Computed values

1. PdN2Se (Cmcm, orthorhombic): r²SCAN+rVV10 (remark: elastically unstable) stiffness coefficient c44 1.1 GPa, stiffness coefficient c55 27.0 GPa, stiffness coefficient c66 -2.9 GPa
2. C7H17EuO11 (P-1, triclinic): r²SCAN+rVV10 stiffness coefficient c11 62.6 GPa, stiffness coefficient c12 29.6 GPa, stiffness coefficient c13 22.8 GPa, stiffness coefficient c22 61.7 GPa, stiffness coefficient c23 21.0 GPa, stiffness coefficient c33 32.7 GPa
3. Tl3Ca2UTe6 (C2/m, monoclinic): r²SCAN+rVV10 stiffness coefficient c11 52.8 GPa, stiffness coefficient c12 16.6 GPa, stiffness coefficient c13 24.0 GPa, stiffness coefficient c22 52.5 GPa, stiffness coefficient c23 23.0 GPa, stiffness coefficient c33 52.0 GPa
4. Pr5C2Cl9 (P-1, triclinic): r²SCAN stiffness coefficient c45 -0.4 GPa, stiffness coefficient c46 1.3 GPa, stiffness coefficient c56 0.1 GPa
5. BaRh2B2 (Fddd, orthorhombic): r²SCAN stiffness coefficient c11 179 GPa, stiffness coefficient c12 107 GPa, stiffness coefficient c13 108 GPa, stiffness coefficient c22 255 GPa, stiffness coefficient c23 79.2 GPa, stiffness coefficient c33 213 GPa
6. In3TeSe3 (R-3, rhombohedral): r²SCAN+rVV10 stiffness coefficient c15 2.2 GPa
7. C4H12Cl4N2Pt (Cmce, orthorhombic): r²SCAN+rVV10 stiffness coefficient c44 4.1 GPa, stiffness coefficient c55 11.1 GPa, stiffness coefficient c66 1.6 GPa
8. C2H10F7N2Ta (C2/c): r²SCAN+rVV10 stiffness coefficient c11 29.1 GPa, stiffness coefficient c12 8.1 GPa, stiffness coefficient c13 19.1 GPa, stiffness coefficient c22 57.3 GPa, stiffness coefficient c23 26.7 GPa, stiffness coefficient c33 36.1 GPa